With HSE06, we obtain for a Ti-on-Bi substitution in Al4Bi2O9 (space group #55) (1 in 4) a theoretical widest gap near the Fermi level of 2.553 eV, a theoretical gap between filled and empty levels of 2.553 eV, a net spin moment of the cell of 1 μB and a largest spin moment on one atom of 0.681 μB.

Calculations on Al8P2As3Sb3 (space group #8) with AK13 yield a theoretical widest gap near the Fermi level of 2.005 eV and a theoretical gap between filled and empty levels of 2.005 eV.

Calculations on a Se-on-S substitution (site 2 of 3) in As2S5 (space group #15) (1 in 20) with B1WC yield a theoretical widest gap near the Fermi level of 2.138 eV and a theoretical gap between filled and empty levels of 2.138 eV. As measured, undoped As2S5 (amorphous) has an optical gap of 2.2 eV (optical absorption edge).

With RS-DDH, we obtain for a neutral Se vacancy (next to 3 Ba, 2 Pb and 1 Sr) in PbSrBa2Se4 (space group #10) (32-atom cell) (remark: doubtful) a theoretical widest gap near the Fermi level of 1.553 eV.